Simulation summary

Task: estimate the HSE06 with spin-orbit coupling result for bismuth telluroiodide [P3m1, trigonal].
Answer: HSE06 overall share of conduction-band-edge spins along a single axis 50 %, HSE06 VBM valley splitting 0.000 meV and offset of the smallest direct gap above the band gap from the HSE06 hybrid functional with spin-orbit interaction 0.02 eV

Q: What does HSE06 with spin-orbit coupling give for cation-ordered wurtzite WZn3N4?
A: The HSE06 overall share of conduction-band-edge spins along a single axis is 84 %, the offset of the smallest direct gap above the band gap from the HSE06 hybrid functional with spin-orbit interaction is 0.18 eV, the HSE06 VBM valley splitting is 0.000 meV, the Rashba contribution to the spin texture at the conduction band edge (HSE06) is 13 % and the Rashba character of the spin texture around the valence band maximum in HSE06 is 0.00 %.